According to r2SCAN + T-matrix and Boltzmann transport, B on Al's site in AlSb (F-43m) (neutral, 1e20 defects/cm³) (remark: this method missed its lab check) has a κph at 300 K for a 20 nm phonon-boundary scattering length of 4.75 W m⁻¹ K⁻¹, a κph at 300 K for a 100 nm phonon-boundary scattering length of 10.7 W m⁻¹ K⁻¹ and a κph at 300 K for a 1000 nm phonon-boundary scattering length of 22.0 W m⁻¹ K⁻¹.

At the r2SCAN + T-matrix and Boltzmann transport level, a cobalt substitutional on carbon in 4H-SiC (4H polytype, quasi-cubic (k) C site, charge +1, Co relaxed off the site, like an interstitial beside a vacancy, no free-carrier scattering, 1e20 defects/cm³, averaged over directions) (remark: this method missed its lab check on dopants that give free carriers; the defect's scattering is probably a little low) shows a κ_lat at 300 K with the defect modeled as a pure force-constant perturbation of 163 W m⁻¹ K⁻¹.

According to r2SCAN + T-matrix and Boltzmann transport, a hafnium substitutional on silicon in β-Si₃N₄ (P6₃/m) (neutral, 1e20 defects/cm³, averaged over directions) (remark: this method missed its lab check; this method makes the pure crystal's conductivity far too high) has a phonon thermal conductivity at 300 K with the defect's mass mismatch but unchanged force constants of 69.0 W m⁻¹ K⁻¹ and a κ_lat at 300 K with the defect modeled as a pure force-constant perturbation of 97.9 W m⁻¹ K⁻¹.

According to r2SCAN + T-matrix and Boltzmann transport, a lanthanum substitutional on hafnium in monoclinic HfO₂ (charge -1, no free-carrier scattering, 1e20 defects/cm³, axes a < b < c) (remark: this method missed its lab check on dopants that give free carriers; the defect's scattering is probably a little low; the host's anharmonic force constants fit less well than usual) has a lattice thermal conductivity κ_lat in the [100] direction at 300 K of 11.0 W m⁻¹ K⁻¹, a lattice contribution to the thermal conductivity along [010] at 300 K of 12.2 W m⁻¹ K⁻¹ and a κph (⊥ ab, T = 300 K) of 9.31 W m⁻¹ K⁻¹.

According to PBEsol (partly with r2SCAN force constants) + T-matrix and Boltzmann transport, a fluorine substitutional on arsenic in cubic BAs (F-43m) (charge +1, 1 unpaired electron, F relaxed off the site, no free-carrier scattering, 1e20 defects/cm³) (remark: the same calculation in r2SCAN missed its lab check on dopants that give free carriers; leaves out scattering by the defect's spin or reorientation; from a small supercell, whose images affect the defect strongly) has a κph at 300 K for a 20 nm phonon-boundary scattering length of 14.6 W m⁻¹ K⁻¹, a κph at 300 K for a 100 nm phonon-boundary scattering length of 29.1 W m⁻¹ K⁻¹ and a κph at 300 K for a 1000 nm phonon-boundary scattering length of 45.0 W m⁻¹ K⁻¹.

At the HSE06 (partly with r2SCAN force constants) + T-matrix and Boltzmann transport level, an antimony substitutional on zinc in B4 ZnO (charge +1, no free-carrier scattering, 1e20 defects/cm³, averaged over directions) (remark: the same calculation in r2SCAN missed its lab check on dopants that give free carriers; the defect's scattering is probably a little low) shows a κ_lat at 300 K with the defect modeled as a pure force-constant perturbation of 23.6 W m⁻¹ K⁻¹.

According to r2SCAN + T-matrix and Boltzmann transport, a carbon substitutional on arsenic in cubic InAs (F-43m) (charge -1, no free-carrier scattering, 1e20 defects/cm³) (remark: this method missed its lab check on dopants that give free carriers; the defect's scattering is probably a little low; the host's gap nearly or wholly closes in this functional) has a κ_lat at 300 K with the defect modeled as a pure force-constant perturbation of 18.8 W m⁻¹ K⁻¹.

According to PBEsol (partly with r2SCAN force constants) + T-matrix and Boltzmann transport, a zinc substitutional on aluminum in wurtzite AlN (P6₃mc) (charge -1, no free-carrier scattering, averaged over directions) (remark: the same calculation in r2SCAN missed its lab check on dopants that give free carriers; the defect's scattering is probably a little low) has a κph (T = 300 K, n_def = 1 × 10¹⁷ cm⁻³) of 312 W m⁻¹ K⁻¹, a κph (T = 300 K, n_def = 1 × 10¹⁸ cm⁻³) of 305 W m⁻¹ K⁻¹, a kL (300 K, defect conc. 1e19 cm⁻³) of 262 W m⁻¹ K⁻¹, a lattice thermal conductivity κL (300 K, 1e20 defects/cm³) of 151 W m⁻¹ K⁻¹ and a kL (300 K, defect conc. 1e21 cm⁻³) of 55.8 W m⁻¹ K⁻¹.

According to r2SCAN + T-matrix and Boltzmann transport, a tin substitutional on aluminum in zinc blende AlAs (charge +1, no free-carrier scattering, 1e20 defects/cm³) (remark: this method missed its lab check on dopants that give free carriers) has a phonon thermal conductivity at 300 K with the defect's mass mismatch but unchanged force constants of 41.7 W m⁻¹ K⁻¹.

According to PBEsol (partly with r2SCAN force constants) + T-matrix and Boltzmann transport, an erbium substitutional in cubic diamond (C) (charge -1, no free-carrier scattering, 1e20 defects/cm³) (remark: the same calculation in r2SCAN missed its lab check on dopants that give free carriers; from a small supercell, whose images affect the defect strongly) has a phonon thermal conductivity at 300 K with the defect's mass mismatch but unchanged force constants of 500 W m⁻¹ K⁻¹ and a κ_lat at 300 K with the defect modeled as a pure force-constant perturbation of 481 W m⁻¹ K⁻¹.

At the PBEsol (partly with r2SCAN force constants) + T-matrix and Boltzmann transport level, gold in an interstitial position in diamond cubic Si (Fd-3m) (charge +1, no free-carrier scattering, 1e20 defects/cm³) (remark: the same calculation in r2SCAN missed its lab check on dopants that give free carriers; from a small supercell, whose images affect the defect strongly; rough, as an atom is too loosely held to be harmonic) shows a κ_lat at 300 K with defect-induced IFC changes alone (defect mass set to zero) of 77.7 W m⁻¹ K⁻¹.

According to PBEsol (partly with r2SCAN force constants) + T-matrix and Boltzmann transport, a strontium substitutional on indium in bixbyite In₂O₃ (Ia-3) (S6-symmetric In site, charge -1, no free-carrier scattering, 1e20 defects/cm³) (remark: the same calculation in r2SCAN missed its lab check on dopants that give free carriers; the defect's scattering is probably a little low) has a κ_lat at 300 K with the defect modeled as a pure force-constant perturbation of 11.2 W m⁻¹ K⁻¹.

At the r2SCAN + T-matrix and Boltzmann transport level, a titanium substitutional on gallium in α-Ga₂O₃ (charge +1, no free-carrier scattering, 1e20 defects/cm³) (remark: this method missed its lab check on dopants that give free carriers; the defect's scattering is probably a little low) shows a κL (⊥ c, 300 K) of 15.5 W m⁻¹ K⁻¹ and a κL ∥ c at 300 K of 16.4 W m⁻¹ K⁻¹.

According to r2SCAN + T-matrix and Boltzmann transport, Nb on Ga's site in wurtzite GaN (P63mc) (charge +2, no free-carrier scattering, 1e20 defects/cm³, averaged over directions) (remark: this method missed its lab check on dopants that give free carriers; the defect's scattering is probably a little low) has a κph at 300 K for a 20 nm phonon-boundary scattering length of 17.6 W m⁻¹ K⁻¹, a κph at 300 K for a 100 nm phonon-boundary scattering length of 42.6 W m⁻¹ K⁻¹ and a κph at 300 K for a 1000 nm phonon-boundary scattering length of 88.8 W m⁻¹ K⁻¹.

At the HSE06 (partly with r2SCAN force constants) + T-matrix and Boltzmann transport level, a gold substitutional on indium in zinc blende InP (F-43m) (neutral, 2 unpaired electrons) (remark: the same calculation in r2SCAN missed its lab check; leaves out scattering by the defect's spin or reorientation; rough, as it's largely extrapolated to long waves; from a small supercell, whose images affect the defect strongly) shows a kL (300 K, defect conc. 1e21 cm⁻³) of 2.73 W m⁻¹ K⁻¹.

According to r2SCAN + T-matrix and Boltzmann transport, fluorine in an interstitial position in zinc blende Ge₀.₅Si₀.₅ (F-43m) (ordered model, charge -1, no free-carrier scattering, 1e20 defects/cm³) (remark: this method missed its lab check on dopants that give free carriers; the real, disordered material conducts heat much less well) has a κph at 300 K for a 20 nm phonon-boundary scattering length of 9.23 W m⁻¹ K⁻¹, a κph at 300 K for a 100 nm phonon-boundary scattering length of 22.3 W m⁻¹ K⁻¹ and a κph at 300 K for a 1000 nm phonon-boundary scattering length of 48.3 W m⁻¹ K⁻¹.